Computed values

compound; system; theory; remark; activation energy from the adsorbed state [eV]
OH-terminated α-cristobalite SiO2(101) with 4.9 OH nm⁻² as single silanols; "reaction La-O-H* + ZnEt2 → La-O-ZnEt* + C2H6 (next cycle's ligand exchange; following O-H* + LaCp3 → O-La(C5H5)2* + CpH and then O-La(C5H5)2* + H2O → O-La(C5H5)(OH)* + CpH and then O-La(C5H5)(OH)* + H2O → O-La(OH)2* + CpH; the grafted La is bonded to two O and two OH of the surface), 1.63 nm² cell"; RPBE//r²SCAN+rVV10; "r2SCAN+rVV10 missed its lab check on barriers; a higher saddle may lie on the way; other bonds change too; the starting surface has a lower form"; 0.08